Formula	System	Theory	Remark	Result
the aqueous cleavage of the Si-F bond of Si(OH)3-F by water (helped by NH4⁺)	3 further explicit waters, etchant at 1 mol/L, associative path	ωB97M-V/SMD//B3LYP-D4	this method missed its lab check	electronic energy of the reactant complex relative to the separated reactants -51.0 kJ/mol; electronic energy of the first transition state relative to the separated reactants (Si-O forms) -22.1 kJ/mol; electronic energy of the first intermediate relative to the separated reactants (adduct) -37.8 kJ/mol; electronic energy of the second transition state relative to the separated reactants (H transfer) -19.6 kJ/mol; electronic energy of the second intermediate relative to the separated reactants (adduct) -21.1 kJ/mol; electronic energy of the third transition state relative to the separated reactants (Si-F breaks and 2 H transfers) 5.6 kJ/mol
neutral Si–N hydrolysis of Si(NHSiH3)(NH2)2-NHSiH3 (Si3N4 cluster model) in water	associative reaction in pure water with 3 more waters included explicitly	ωB97M-V/SMD//B3LYP-D4	this method missed its lab check	electronic energy of the reactant complex relative to the separated reactants -36.2 kJ/mol; electronic energy of the first transition state relative to the separated reactants (Si-O forms) 30.5 kJ/mol; electronic energy of the first intermediate relative to the separated reactants (adduct) -68.4 kJ/mol; electronic energy of the second transition state relative to the separated reactants (H transfer) -13.8 kJ/mol; electronic energy of the second intermediate relative to the separated reactants (adduct) -23.6 kJ/mol; electronic energy of the third transition state relative to the separated reactants (H transfer) -18.3 kJ/mol
aqueous acid etch step on an oxidized Sn nitride surface (cluster Sn(OH)3-NHSn(OH)3, Sn-N bond hydrolyzed with H3O⁺)	explicit solvation by 3 extra waters, 1 molar etchant, hydrolytic mechanism	ωB97M-V/SMD//B3LYP-D4	this method missed its lab check; includes the metal's uptake of water; the metal may hold too few waters; forms with a further bridge, which can be much lower, were left out	electronic energy of the reactant complex relative to the separated reactants -199.0 kJ/mol; electronic energy of the product complex relative to the separated reactants -197.4 kJ/mol
the aqueous cleavage of the Si-C bond of SiF3-CH3 (a cluster model of a low-k organosilicate) by F⁻	4 further explicit waters, etchant at 1 mol/L, associative path	ωB97M-V/SMD//B3LYP-D4	this method missed its lab check	electronic energy of the reactant complex relative to the separated reactants -17.2 kJ/mol; electronic energy of the first intermediate relative to the separated reactants (adduct) -69.1 kJ/mol; electronic energy of the second transition state relative to the separated reactants (Si-O forms) -47.9 kJ/mol; electronic energy of the second intermediate relative to the separated reactants (adduct) -57.1 kJ/mol; electronic energy of the third transition state relative to the separated reactants (Si-C breaks and H transfer) 57.8 kJ/mol; electronic energy of the product complex relative to the separated reactants -164.3 kJ/mol
Si-Si bond scission by HF2⁻(aq) across the SiH-Si dimer of the H-passivated Si9 cage cut from Si(100) to model silicon	with 3 extra explicit water molecules and 1 M etchant, via an associative route	ωB97M-V/SMD//B3LYP-D4	this method missed its lab check	electronic energy of the reactant complex relative to the separated reactants -24.3 kJ/mol; electronic energy of the first transition state relative to the separated reactants (Si-F forms) 12.8 kJ/mol; electronic energy of the first intermediate relative to the separated reactants (adduct) 5.1 kJ/mol; electronic energy of the second intermediate relative to the separated reactants (with the bond broken and a new group on the center) 13.4 kJ/mol; electronic energy of the third transition state relative to the separated reactants (H transfer) 33.6 kJ/mol; electronic energy of the product complex relative to the separated reactants -118.8 kJ/mol
aqueous-phase Si–N bond breaking by NH3 in silicon nitride modeled by the Si(NH2)3-N(SiH3)2 cluster	with 3 extra explicit water molecules and 1 M etchant, via an associative route	ωB97M-V/SMD//B3LYP-D4	this method missed its lab check	electronic energy of the reactant complex relative to the separated reactants -40.6 kJ/mol; electronic energy of the first transition state relative to the separated reactants (Si-O forms and H transfer) 38.2 kJ/mol; electronic energy of the first intermediate relative to the separated reactants (adduct) -65.0 kJ/mol; electronic energy of the second transition state relative to the separated reactants (Si-N forms) -6.7 kJ/mol; electronic energy of the second intermediate relative to the separated reactants (adduct) -20.5 kJ/mol; electronic energy of the third transition state relative to the separated reactants (Si-N breaks and H transfer) 33.3 kJ/mol
aqueous-phase Si–O bond scission in the SiO2 model cluster Si(OH)3-OSiH3 by H2O with the assistance of ethylenediamine (EDA)	with 3 extra explicit water molecules and 1 M etchant, via an associative route	ωB97M-V/SMD//B3LYP-D4	this method missed its lab check	electronic energy of the reactant complex relative to the separated reactants -73.5 kJ/mol; electronic energy of the first transition state relative to the separated reactants (Si-O forms and 2 H transfers) -22.7 kJ/mol; electronic energy of the intermediate relative to the separated reactants (adduct) -55.3 kJ/mol; electronic energy of the second transition state relative to the separated reactants (Si-O breaks) -35.2 kJ/mol; electronic energy of the product complex relative to the separated reactants -61.6 kJ/mol
Si–Ge hydrolysis (cluster: Si(GeH3)2F-GeH3, model for: SiGe, reagent and solvent: water)	associative reaction in pure water with 3 more waters included explicitly	ωB97M-V/SMD//B3LYP-D4	this method missed its lab check	electronic energy of the reactant complex relative to the separated reactants -30.8 kJ/mol; electronic energy of the first transition state relative to the separated reactants (Si-O forms and 2 H transfers) 23.7 kJ/mol; electronic energy of the first intermediate relative to the separated reactants (adduct) 22.8 kJ/mol; electronic energy of the second transition state relative to the separated reactants (Si-Ge breaks) 34.5 kJ/mol; electronic energy of the second intermediate relative to the separated reactants (with the bond broken and a new group on the center) 31.6 kJ/mol; electronic energy of the third transition state relative to the separated reactants (2 H transfers) 42.7 kJ/mol
aqueous oxidation of the Ge-Si bond of Ge(SiH3)(OH)2-SiH3 (a cluster model of SiGe) by peracetic acid with HF	3 extra explicit H2O, preassociated etchant at 1 mol/L, multistep oxidation	ωB97M-V/SMD//B3LYP-D4	this method missed its lab check	electronic energy of the reactant complex relative to the separated reactants -42.9 kJ/mol; electronic energy of the first transition state relative to the separated reactants (Si-O forms) 19.1 kJ/mol; electronic energy of the intermediate relative to the separated reactants (with the bond whole) 3.0 kJ/mol; electronic energy of the second transition state relative to the separated reactants (Ge-O forms, Ge-Si breaks, O-O breaks and H transfer) 12.2 kJ/mol; electronic energy of the product complex relative to the separated reactants -507.9 kJ/mol
the aqueous cleavage of the Si-O bond of Si(OSi(OH)3)2(OH)-OSi(OH)3 (a cluster model of SiO2) by OH⁻	3 further explicit waters, etchant at 1 mol/L, associative path	ωB97M-V/SMD//B3LYP-D4	this method missed its lab check	electronic energy of the reactant complex relative to the separated reactants -130.4 kJ/mol; electronic energy of the first transition state relative to the separated reactants (Si-O forms) -80.9 kJ/mol; electronic energy of the first intermediate relative to the separated reactants (adduct) -82.5 kJ/mol; electronic energy of the second transition state relative to the separated reactants (H transfer) -81.9 kJ/mol; electronic energy of the second intermediate relative to the separated reactants (adduct) -103.3 kJ/mol; electronic energy of the third transition state relative to the separated reactants (Si-O breaks) -75.8 kJ/mol
the aqueous cleavage of the Si-N bond of Si(NH2)3-NH2 (a cluster model of silicon nitride) by HF with H3PO4	3 further explicit waters, etchant at 1 mol/L, its parts already together, associative path	ωB97M-V/SMD//B3LYP-D4	this method missed its lab check	electronic energy of the reactant complex relative to the separated reactants -88.1 kJ/mol; electronic energy of the first transition state relative to the separated reactants (Si-F forms) -87.3 kJ/mol; electronic energy of the first intermediate relative to the separated reactants (adduct) -173.2 kJ/mol; electronic energy of the second transition state relative to the separated reactants (H transfer) -165.0 kJ/mol; electronic energy of the second intermediate relative to the separated reactants (adduct) -173.9 kJ/mol; electronic energy of the third transition state relative to the separated reactants (Si-O forms and H transfer) -150.9 kJ/mol
Si-Si bond hydrolysis (Si cluster model: SiH(SiH3)2-SiH3, assisting base: ethylenediamine, solvent: water)	with 3 extra explicit water molecules and 1 M etchant, via an associative route	ωB97M-V/SMD//B3LYP-D4	this method missed its lab check	electronic energy of the reactant complex relative to the separated reactants -29.5 kJ/mol; electronic energy of the first transition state relative to the separated reactants (Si-O forms) 10.1 kJ/mol; electronic energy of the first intermediate relative to the separated reactants (adduct) -2.7 kJ/mol; electronic energy of the second transition state relative to the separated reactants (Si-Si breaks and H transfer) 26.3 kJ/mol; electronic energy of the second intermediate relative to the separated reactants (with the bond broken and a new group on the center) 16.8 kJ/mol; electronic energy of the third transition state relative to the separated reactants (H transfer) 36.0 kJ/mol
aqueous reaction SiF3-N(SiH3)2 + HF2⁻ (Si–N scission, SiN_x cluster model)	with 3 extra explicit water molecules and 1 M etchant, via an associative route	ωB97M-V/SMD//B3LYP-D4	this method missed its lab check	electronic energy of the reactant complex relative to the separated reactants -35.8 kJ/mol; electronic energy of the first transition state relative to the separated reactants (Si-F forms and H transfer) -38.4 kJ/mol; electronic energy of the first intermediate relative to the separated reactants (adduct) -97.0 kJ/mol; electronic energy of the second transition state relative to the separated reactants (Si-F forms and H transfer) -68.5 kJ/mol; electronic energy of the second intermediate relative to the separated reactants (adduct) -96.7 kJ/mol; electronic energy of the third transition state relative to the separated reactants (2 H transfers) -82.1 kJ/mol
Ga–P hydrolysis (cluster: GaCl2(H2O)-PH2, model for: GaP, reagent and solvent: water)	+3 explicit H2O, pure H2O, hydrolysis	ωB97M-V/SMD//B3LYP-D4	this method missed its lab check; includes the metal's uptake of water; the metal may hold too few waters	electronic energy of the reactant complex relative to the separated reactants -52.9 kJ/mol; electronic energy of the first transition state relative to the separated reactants (H transfer) 17.3 kJ/mol; electronic energy of the intermediate relative to the separated reactants (with the bond whole and no new group other than water on the metal) -33.1 kJ/mol; electronic energy of the second transition state relative to the separated reactants (Ga-P breaks) -35.0 kJ/mol; electronic energy of the product complex relative to the separated reactants -43.9 kJ/mol
cleavage of the Si–O bond by aqueous HF2⁻ in the Si(OH)3-OSi(OH)3 cluster model of SiO2	1 further explicit water, etchant at 1 mol/L, associative path	ωB97M-V/SMD//B3LYP-D4	this method missed its lab check; with so few waters the separated reactants lie too high, so the etchant seems too reactive	electronic energy of the reactant complex relative to the separated reactants -79.6 kJ/mol; electronic energy of the first transition state relative to the separated reactants (Si-F forms) -43.6 kJ/mol; electronic energy of the intermediate relative to the separated reactants (adduct) -63.2 kJ/mol; electronic energy of the second transition state relative to the separated reactants (Si-O breaks and H transfer) -44.3 kJ/mol; electronic energy of the product complex relative to the separated reactants -77.1 kJ/mol
Ge–O bond cleavage in Ge(OH)2F-OGe(OH)3 (a cluster model of GeO2) by F⁻ in aqueous solution	with 3 extra explicit water molecules and 1 M etchant, via an associative route	ωB97M-V/SMD//B3LYP-D4	this method missed its lab check	electronic energy of the reactant complex relative to the separated reactants -85.8 kJ/mol; electronic energy of the first transition state relative to the separated reactants (Ge-F forms) -83.3 kJ/mol; electronic energy of the first intermediate relative to the separated reactants (adduct) -123.9 kJ/mol; electronic energy of the second transition state relative to the separated reactants (Ge-O forms) -83.7 kJ/mol; electronic energy of the second intermediate relative to the separated reactants (adduct) -102.5 kJ/mol; electronic energy of the third transition state relative to the separated reactants (2 H transfers) -65.4 kJ/mol
aqueous cleavage of the Si-N bond of Si(NH2)2-NH in the ring Si(NH2)2NH(SiH2NH)2 (a cluster model of silicon nitride) by HF with H3O⁺	explicit solvation by 3 extra waters, 1 molar etchant in preassociated form, associative channel	ωB97M-V/SMD//B3LYP-D4	this method missed its lab check	electronic energy of the reactant complex relative to the separated reactants -103.0 kJ/mol; electronic energy of the first transition state relative to the separated reactants (Si-F forms) -98.4 kJ/mol; electronic energy of the first intermediate relative to the separated reactants (adduct) -173.4 kJ/mol; electronic energy of the second transition state relative to the separated reactants (Si-O forms) -149.5 kJ/mol; electronic energy of the second intermediate relative to the separated reactants (adduct) -171.7 kJ/mol; electronic energy of the third transition state relative to the separated reactants (2 H transfers) -139.4 kJ/mol
the aqueous cleavage of the Si-Ge bond of SiHF2-GeH3 (a cluster model of SiGe) by HF2⁻	3 further explicit waters, etchant at 1 mol/L, associative path	ωB97M-V/SMD//B3LYP-D4	this method missed its lab check	electronic energy of the reactant complex relative to the separated reactants -27.4 kJ/mol; electronic energy of the first transition state relative to the separated reactants (Si-F forms) -33.3 kJ/mol; electronic energy of the first intermediate relative to the separated reactants (adduct) -70.6 kJ/mol; electronic energy of the second transition state relative to the separated reactants (Si-F forms and H transfer) -41.7 kJ/mol; electronic energy of the second intermediate relative to the separated reactants (adduct) -57.8 kJ/mol; electronic energy of the third transition state relative to the separated reactants (Si-Ge breaks) -40.9 kJ/mol
aqueous cleavage of the Si-O bond of SiH(SiH3)2-OH (a cluster model of silicon) by HF with H3O⁺	explicit solvation by 3 extra waters, 1 molar etchant in preassociated form, associative channel	ωB97M-V/SMD//B3LYP-D4	this method missed its lab check	electronic energy of the reactant complex relative to the separated reactants -38.8 kJ/mol; electronic energy of the first transition state relative to the separated reactants (Si-F forms and 3 H transfers) -11.1 kJ/mol; electronic energy of the intermediate relative to the separated reactants (adduct) -48.2 kJ/mol; electronic energy of the product complex relative to the separated reactants -61.6 kJ/mol
cleavage of the Si–N bond by aqueous OH⁻ in the Si(NH2)3-NHCH3 cluster model of SiCN	with 3 extra explicit water molecules and 1 M etchant, via an associative route	ωB97M-V/SMD//B3LYP-D4	this method missed its lab check	electronic energy of the reactant complex relative to the separated reactants -40.4 kJ/mol; electronic energy of the first transition state relative to the separated reactants (Si-O forms) 1.6 kJ/mol; electronic energy of the first intermediate relative to the separated reactants (adduct) -36.8 kJ/mol; electronic energy of the second transition state relative to the separated reactants (H transfer) -33.7 kJ/mol; electronic energy of the second intermediate relative to the separated reactants (adduct) -58.9 kJ/mol; electronic energy of the third transition state relative to the separated reactants (Si-N breaks) -42.1 kJ/mol
the aqueous oxidation of the Si-Si bond of Si(OH)3-SiH3 (a cluster model of silicon) by H2O2 with F⁻	3 further explicit waters, etchant at 1 mol/L, its parts already together, multistep oxidation	ωB97M-V/SMD//B3LYP-D4	this method missed its lab check	electronic energy of the reactant complex relative to the separated reactants -53.2 kJ/mol; electronic energy of the first transition state relative to the separated reactants (Si-O forms and 2 H transfers) -1.2 kJ/mol; electronic energy of the intermediate relative to the separated reactants (adduct) -13.8 kJ/mol; electronic energy of the second transition state relative to the separated reactants (Si-O forms, Si-Si breaks, O-O breaks and H transfer) 25.6 kJ/mol; electronic energy of the product complex relative to the separated reactants -611.8 kJ/mol
splitting of the germanium model compound Ge(GeH3)2(OH)-GeH3 at the Ge-Ge bond by the HF2⁻ anion in water	3 additional explicit water molecules, 1 M etchant, direct pathway without adduct formation	ωB97M-V/SMD//B3LYP-D4	this method missed its lab check	electronic energy of the reactant complex relative to the separated reactants -39.0 kJ/mol; electronic energy of the first transition state relative to the separated reactants (Ge-F forms and Ge-Ge breaks) 55.8 kJ/mol; electronic energy of the intermediate relative to the separated reactants (with the bond broken and a new group on the center) 52.0 kJ/mol; electronic energy of the second transition state relative to the separated reactants (3 H transfers) 91.1 kJ/mol; electronic energy of the product complex relative to the separated reactants -42.1 kJ/mol
aqueous cleavage of the Si-B bond of SiH2(OH)-BH3⁻ (a cluster model of boron-doped silicon) by F⁻	3 additional explicit water molecules, 1 M etchant, direct pathway without adduct formation	ωB97M-V/SMD//B3LYP-D4	this method missed its lab check; continuum solvation is poor at so high a charge	electronic energy of the reactant complex relative to the separated reactants -37.8 kJ/mol; electronic energy of the first transition state relative to the separated reactants (H transfer) 94.3 kJ/mol; electronic energy of the intermediate relative to the separated reactants (with the bond whole) 8.4 kJ/mol; electronic energy of the second transition state relative to the separated reactants (Si-F forms and Si-B breaks) 20.1 kJ/mol; electronic energy of the product complex relative to the separated reactants -119.1 kJ/mol
the aqueous oxidation of the Ge-Sn bond of GeH2(OH)-SnH3 (a cluster model of GeSn) by HO2⁻	3 further explicit waters, etchant at 1 mol/L, one-step oxidation	ωB97M-V/SMD//B3LYP-D4	this method missed its lab check	electronic energy of the reactant complex relative to the separated reactants -38.7 kJ/mol; electronic energy of the transition state relative to the separated reactants (Ge-O forms, Sn-O forms, Ge-Sn breaks, O-O breaks and H transfer) 16.5 kJ/mol; electronic energy of the product complex relative to the separated reactants -395.7 kJ/mol